DFT results

MgNiO₂ (P4/mmm) by LDA (remark: doubtful) => heat of formation -2.03 eV atom⁻¹
BaCrNiAs2 (I-4m2), +3.6% biaxial strain in the (100) plane by LDA => electronic density of states near the Fermi level (within about 0.2 eV) 0.596 states/eV per atom, spin polarization near the Fermi level 69.49 %, maximum site-projected spin moment 2.163 Bohr magnetons
Mg₃Nb₂O₈ (C2/m) by HISS => compression modulus 121 GPa
Ca₂AuCu (Fm3̄m) by SCAN => heat of formation -0.50 eV atom⁻¹
Sr₂SnGe₂ (P2/m) by optB88-vdW => cell volume per atom 29.6 Å3/atom
SrPtZn (P6₃/mmc) by PBEsol => heat of formation -0.65 eV atom⁻¹
Ta₂Se₃ (P2₁/m) by MACE-MPA-0 (machine-learned potential) (remark: without LO-TO splitting) => maximum zone-center phonon frequency (no LO-TO splitting) 240 1/cm
AgAlCl₄ (silver tetrachloroaluminate) (I4̄) by PET-OMAD-S+D3(BJ) (machine-learned potential) (remark: doubtful: it relaxed to a cell whose proportions differ from the given one's by over 8%) => shear modulus (VRH average) 4.36 GPa, Hill-averaged Young's modulus 11.82 GPa, elastic stiffness coefficient c11 18.37 GPa, elastic stiffness coefficient c12 9.49 GPa, elastic stiffness coefficient c13 12.56 GPa, elastic stiffness coefficient c33 19.09 GPa
InGa3P2Sb2 (P3m1) by r2SCAN+SOC => cell volume per atom 25.8 Å3/atom
V₈Au (I4/mmm), +1% biaxial strain in the (001) plane by HSE06 => cell volume per atom 13.6 Å3/atom
InGa₃As₄ (R3m) by LDA => heat of formation -0.28 eV atom⁻¹
Ga₄AlAs₃N₂ (C2) by r2SCAN (remark: without LO-TO splitting) => maximum zone-center phonon frequency (no LO-TO splitting) 586 1/cm